First-principles data

PBE+D3(BJ) run on β-LiAl (space group Fd-3m), +1% uniaxial strain along [001] finished: average volume per atom = 15 Å3/atom
GGA-PBEsol run on cesium sodium lanthanum chloride (Cs2NaLaCl6) (space group #139) finished: average volume per atom = 32 Å3/atom
GGA-PBEsol run on RuAl2B6 (space group R-3m) finished: formation energy from the elements = 0.0 eV per atom
DFT-LDA run on CoRuGeSi (space group #99), ε_biax = -3% in the (110) plane finished: average DOS within approximately ±0.2 eV of the Fermi level = 0.700 states/eV per atom, Fermi-surface average of vF = 2.337 10⁵ m/s, strain-induced change in total energy = 35.61 meV/atom, mean in-plane stress σ∥ (positive = tensile) = -16.25 GPa
GGA-PBEsol run on scandium tantalum oxide (ScTaO4) (space group #36), pressure: 3 GPa finished: cell parameter a = 3.714 angstrom, b lattice parameter = 15.38 angstrom, unit-cell parameter c = 5.155 angstrom, ρ = 6.539 g cm⁻³, average nearest-neighbor distance = 1.945 angstrom, shortest O nearest-neighbour distance = 1.839 angstrom
WC run on MoSSe, atomically thin sheet (remark: doubtful) finished: conduction band minimum below the vacuum level = 4.4 eV
GGA-PBE run on AlBP2, sheet finished: conduction band minimum below the vacuum level = 3.6 eV
r²SCAN run on alpha-CoSO4, pressure: 4.5 GPa finished: largest atomic spin magnetic moment = 2.566 Bohr magnetons; vs measured: CoSO4 (α, Cmcm) at ambient pressure: ordered moment = 3.3 μB (for Co, 4.2 K)
GGA-PBE run on NbSTe (space group F-43m) finished: ρ = 5.526 g cm⁻³, average nearest-neighbor distance = 2.598 angstrom, cell parameter a = 10.67 angstrom, Nb-site bond length averaged over the 3 nearest neighbours = 2.430 angstrom
r2SCAN+D3(BJ) run on rock-salt SrTe finished: Poisson's ratio νH in the Hill approximation = 0.236, polycrystalline longitudinal sound velocity = 3.742 km s⁻¹, S-wave velocity of the polycrystalline material = 2.198 km s⁻¹, ΘD (elastic) = 217.6 K
PBE0@PBE run on β-Si3N4, uniaxial strain ∥ [0001]: +0.5% finished: calculated VBM–CBM gap = 6.3 eV; vs measured: unstrained Si3N4 (amorphous): band gap = 5.0 eV (approximate value)
rev-vdW-DF2 run on molybdenum oxide (Mo2O5) (space group #65) finished: ω_max(Γ) of the simulation cell = 716.8 cm-1
GGA-PBEsol run on Ti2Nb2Si3Ge (space group #25) finished: average DOS within approximately ±0.2 eV of the Fermi level = 0.506 states/eV per atom
PBE+D3(BJ) run on TaWSSe3 (space group #156), uniaxial strain ∥ [11-20]: -2% finished: cell parameter a = 3.317 angstrom, unit-cell parameter c = 12.55 angstrom, ρ = 8.915 g cm⁻³, average nearest-neighbor distance = 2.510 angstrom, shortest W nearest-neighbour distance = 2.531 angstrom, longest W bond length in the first coordination shell = 2.547 angstrom
DFT-LDA run on cadmium tin sulfide (CdSnS3) (space group #160), uniaxial strain ∥ [1-100]: -1.5% finished: average volume per atom = 20 Å3/atom
r²SCAN run on barium antimonide (Ba4Sb3) (space group #220) (remark: doubtful) finished: average DOS within approximately ±0.4 eV of the Fermi level = 0.643 states/eV per atom